At the DFT-LDA level, a sheet of In2SeS (two layers, turned 180°, Se over In) shows a calculated minimum direct band gap of 1.116 eV.
At the DFT (PBE) level, 211 MAX phase AlNb2C shows a volume per atom of 14.6 Å³ per atom.
At the DFT (PBE) level, Mg2CaSb2 in P-3m1 shows a heat of formation of -0.72 eV per atom.
According to PBE+D3, a nanosheet of InTe (bilayer, 180° twist, Te on top of Te) has an ionization potential (IP) of 5.19 eV.